First-principles data

We ran LDA on MoWSe4 [P-3m1] (at 1.5 GPa) and found that its effective mass of electrons is 0.51 m₀.
We ran AM05 on VTaO5 [P21/m] ([100], [010] shear strain component = +4.5%) (remark: doubtful) and found that its effective mass of electrons is 3.64 m₀.
When ZrTiBa2O6 [P4/mmm] (under uniaxial strain of -2% in the [100] direction) is calculated with LAK, the effective mass of electrons is 0.67 m₀.
We ran PBE on GeSiO4 [Cmmm] (under uniaxial strain of +1.6% in the [100] direction) and found that its effective mass of electrons is 0.34 m₀.